First-principles data

## Nb2W3 (space group No. 166)
LDA results
mean density of states in a window of roughly ±0.2 eV centred on E_F: 0.510 states/eV per atom

## YIn3N4 (space group No. 221), same cell size and shape as ScIn3N4
HSE results
calculated energy gap: 1.0 eV

## Ba2Ag2HfS5 (space group No. 12)
PET-MAD-S 1.6 (machine-learned potential) results
remark: without LO-TO splitting
maximum zone-center phonon frequency (no LO-TO splitting): 335 cm⁻¹

## ScNb2In3 (space group No. 65)
PET-MAD-S 1.6 (machine-learned potential) results
lowest Γ-point phonon frequency excluding acoustic modes (imaginary reported as negative): 111.7 cm⁻¹